Simulation summary

binary-encounter-Bethe (BEB) theory on G0W0 levels//ωB97X-D3(BJ) gives gaseous CuCp(CNMe) (name: (cyclopentadienyl)(methyl isocyanide)copper) (remark: not checked against measurements) a total electron-impact ionization cross section at 50 eV of 21.4 Å², a total electron-impact ionization cross section at 70 eV of 23.0 Å², a total electron-impact ionization cross section at 100 eV of 22.9 Å², a total electron-impact ionization cross section at 200 eV of 19.1 Å², a total electron-impact ionization cross section at 500 eV of 11.9 Å² and a total electron-impact ionization cross section at 1000 eV of 7.47 Å².
rev-vdW-DF2 gives SiHCH3* → CH3* + SiH* on HfSi(210) (Si-term., b < c < a) (remark: not checked against measurements) a reaction energy (each species adsorbed separately) of 0.81 eV.
DFT-LDA predicts that Sc-doped monoclinic Hf0.75Zr0.25O2 (P21/c) with Sc on 12.5% of cation sites and charge-compensating vacancies on 3.12% of O sites (stress-free, Hf21Zr7Sc4O62 SQS supercell, one configuration) has a mean static permittivity (at fixed strain) of 17.3, a lowest principal static permittivity (at fixed strain) of 14.8, a middle principal static permittivity (at fixed strain) of 18.1 and a highest principal static permittivity (at fixed strain) of 19.1.
HSE06 hybrid DFT predicts that the carbon-titanium pair (C_N–Ti_Al) in AlN (charge -1, spin 1/2, about Cs symmetry, nucleus: Al with 4 N at 1.85 to 1.90 Å, 3.14 Å from the atom with the most spin, mean of 2 alike) has a net spin on the atom (in its Voronoi cell) of 0.005 electrons, a net s spin on the atom (in its PAW sphere) of 0.001 electrons, a net p spin on the atom (in its PAW sphere) of 0.001 electrons and a net d spin on the atom (in its PAW sphere) of 0.001 electrons.
optB86b-vdW on r2SCAN geometries gives magnesium diffusion via vacancies in ZrN (Fm-3m) (Zr sublattice, paired with V_Zr, rich limits at the elemental references or the onset of spontaneous vacancy formation, other compounds not considered) (remark: the same calculation in r2SCAN missed its lab check; diffusion in real samples may be far faster) an activation energy of diffusion with equilibrium vacancies (Zr-rich) of 6.95 eV and an activation energy of diffusion with equilibrium vacancies (N-rich) of 4.13 eV.
r2SCAN+rVV10//rev-vdW-DF2 predicts that the splitting of surface-bound MoCl5 into adsorbed MoCl4 and one chlorine adatom on the silicon-terminated (112) face of tetragonal MoSi2 precovered with 5.6 iodine atoms per square nanometer (A = 1.24 nm²) (remark: the same calculation in rev-vdW-DF2 missed its lab check on clean surfaces' barriers; the surface itself rearranges; the layer rearranges into a higher form than its reference, and a lower one may exist; the search may have missed a lower arrangement of the layer) has an activation barrier from the adsorbed reactant of 0.23 eV and a reverse activation barrier from the separately adsorbed products of 0.33 eV.
RPBE ΔSCF on r2SCAN+rVV10 geometries gives a Ga atom (in C2H6Ga; bonded to 2 C, and to N and Ti of the surface) of the adsorbed product of the step GaMe3 → GaMe2* + Me* on bare, unpassivated (100) TiN (0.86 nm⁻² coverage) (remark: not checked against measurements; the program warned about the relaxation's electronic state; the product may have lower forms) a core-level Ga 2p3/2 binding-energy shift (relative to Ga bonded to 3 C in gaseous GaMe3, after adding the adsorbate-free surface's work function) of -4.18 eV.
PBEsol on r2SCAN geometries gives cadmium diffusion via vacancies in AlRu (Pm-3m) (Ru sublattice, paired with V_Ru, rich limits at the elemental references or the onset of spontaneous vacancy formation, other compounds not considered) (remark: the same calculation in r2SCAN missed its lab check; an upper bound; diffusion in real samples may be far faster) an activation energy of diffusion with equilibrium vacancies (Ru-rich) of 4.05 eV and an activation energy of diffusion with equilibrium vacancies (Al-rich) of 2.80 eV.
HSE06 at r2SCAN's lattice predicts that P on N's site next to interstitial Ga in wurtzite GaN (P63mc) (charge +1, C1 symmetry, local vibrational mode: the highest of 4 found about its light atoms, in a phonon gap) (remark: its lab check passed, but had no case like this) has a harmonic wavenumber of 478 cm-1.
r2SCAN+rVV10 predicts that a C atom (in C6H6N; bonded to H and 2 C; one of 4 alike) of reacted aniline (split into C6H6N (on Si) and H (on N)) on bare (10-10) face of beta-Si3N4 (0.76 nm⁻² coverage) (remark: other products may be lower) has a bond length C-H of 1.08 Å, a shortest bond length C-C of 1.37 Å, a longest bond length C-C of 1.40 Å and a height above the adsorbate-free surface's top heavy atom of 2.8 Å.
HISS gives missing O atom with Se added, near the boundary of amorphous SiO2 on amorphous InGaZnO4 (d_int = 0.8 Å (in a-InGaZnO4, from interface #1)) (remark: one site in one model; a lower structure may be missing; includes a wider rearrangement of the stack; not checked against measurements) a binding energy (positive if bound) relative to a free Se atom (Fermi level at the VBM of amorphous InGaZnO4) of 4.90 eV and a binding energy (positive if bound) relative to a free Se atom (Fermi level at mid-gap of amorphous InGaZnO4) of 1.45 eV.
harmonic transition-state theory on RPBE//rev-vdW-DF2 gives the reaction CH3CH2OH* → CH3CHOH* + H* on Rh(111) precovered with 1.9 (Cp) per nm² (1.57 nm² cell) (remark: any barrier to entering the layer is left out) a log10 of the reaction probability per collision from the gas (300 °C, if the layer doesn't block it) of -11.4.
LAK on r2SCAN geometries gives an O atom (bonded to 2 In and 1 Ga; 2.61 Å from the defect) at interstitial H (charge -1; as H on metal; nearest metals In at 1.8 Å, In at 2.1 Å, In at 2.8 Å, Ga at 3.1 Å and In at 3.2 Å) in amorphous oxide with a metal composition of In:Ga:Zn = 2:1:1 (remark: such values missed their lab check; a learned potential made the glass; usually not the lowest form at this charge) a quadrupole coupling C_Q of ¹⁷O of 4.65 MHz.
DFT (PBEsol) gives the polar Pca2₁ phase of HfO2 with 6.25 cat.% Ca and 6.25 cat.% W (zero external stress, one Hf28Ca2W2O64 SQS supercell, one domain, index 1 for the long axis and 3 for the polar axis, pointing along P relative to fluorite) (remark: not checked against measurements) a piezoelectric constant e33 of -1.38 C/m², a piezoelectric constant e31 of -1.84 C/m², a piezoelectric constant e32 of -1.43 C/m², a piezoelectric constant e15 of -0.24 C/m² and a piezoelectric constant e24 of 0.69 C/m².
PBEsol ΔSCF on r2SCAN+rVV10 geometries predicts that a C atom (bonded to H, 2 C and Hf; one of 5 alike) of intact adsorbed HfCp(NMe2)3 on uncovered (111) face of platinum (0.94 nm⁻² coverage) (remark: its lab check passed, but had no case like this; the hole is probably overscreened in this small cell; a charge-transfer final state, so the main line may lie higher) has a core-level C 1s binding energy (from the Fermi level, calibrated to one measured line) of 285.14 eV.
r2SCAN+rVV10//rev-vdW-DF2 predicts that the reaction Si2H6* → SiH3SiH2* + H* on Si-terminated MnP-type RhSi(011) (axes b < a < c) precovered with 4.4 CH2CHCH2 per nm² (1.58 nm² cell) (remark: the same calculation in rev-vdW-DF2 missed its lab check on clean surfaces' barriers; the barrier may be too high, as the path starts above the reactants' lowest state; the layer rearranges into a higher form than its reference, and a lower one may exist; the clean surface was searched harder than the layer; the saddle is mainly another motion than the bond's breaking; it binds differently on the clean surface) has an energy of the transition state less that on the clean surface, both relative to the gas of 1.70 eV.
PBE0-D3(BJ)//ωB97X-D3(BJ) gives the gas-phase protolysis TaBr3I2 + HI → TaBr2I3 + HBr (remark: the same calculation in ωB97M-V missed its lab check on transition metals' reaction enthalpies) a reaction enthalpy at 298 K of 8.6 kJ/mol.
r2SCAN meta-GGA predicts that N on P's site next to Te on P's site in zinc-blende GaP (F-43m) (charge +1, Cs symmetry, atom: the defect's N, with 4 Ga as neighbours) has an on-site force constant (stiffest axis, with all other atoms held) of 12.9 eV/Å², an on-site force constant (middle axis, with all other atoms held) of 10.8 eV/Å² and an on-site force constant (softest axis, with all other atoms held) of 10.8 eV/Å².
r2SCAN-D4//rev-vdW-DF2 gives solid Y(C10H10F7O2)3(bipy) (C10H10F7O2 has SMILES CC(C)(C)C(=O)C=C([O-])C(F)(F)C(F)(F)C(F)(F)F) (molecular crystal, P21/c symmetry, primitive-cell Z = 4, hypothetical structure with the Dy analogue as template) (remark: the same calculation in rev-vdW-DF2 missed its lab check on differences between like compounds) a static sublimation energy (no vibrations) of 177.1 kJ/mol, a sublimation enthalpy at 298 K (estimated as the static energy minus 2RT) of 172.1 kJ/mol and a D4 dispersion part of the static sublimation energy of 118.2 kJ/mol.
r2SCAN meta-GGA gives the (210) surface of Ir (Fm-3m) (15.5 Å slab, with a stepped cut in a cell of 4.71 × 7.19 Å at 77°, for the Ir atom 0.77 Å below the outermost atom) a Bader charge of -0.02 e and a shortest Ir-Ir distance of 2.619 Å.
r2SCAN+rVV10//rev-vdW-DF2 gives the bond-breaking step CH3OH* → CH3O* + H* on chlorine-precovered molybdenum (110), 5.3 Cl nm⁻² (A = 1.12 nm²) (remark: not checked against measurements) a reaction energy (each species adsorbed separately) of -1.38 eV.
r2SCAN molecular dynamics gives the recoil ejection of O from the surface of O/Al(111) at a coverage of 3.6 atoms/nm² (outermost surface O, 3-fold coordinated to Al, one run after a 9.299 eV kick straight out along the normal, lateral cell area 0.83 nm², 0 K) a rise of the O (at 68.94 fs) of 3.52 Å.
HISS gives nitrogen replacing oxygen (N_O) in A-type La2O3 (total magnetization (μB): 0 for q = +5, 1 for q = +4) (remark: an unsure charge correction) a mass-weighted displacement ΔQ between the charge states (+5/+4) of 3.69 amu^½ Å and a largest displacement of an atom between the charge states (+5/+4) of 0.18 Å.
rev-vdW-DF2 predicts that In 5-mer on clean Si(100) reconstructed p(2×2) with buckled dimers (no reaction with the surface) (remark: the same calculation in r2SCAN+rVV10 missed its lab check; the flat form isn't level) has an energy of the heaped or upright form less the flat-lying form of 0.27 eV.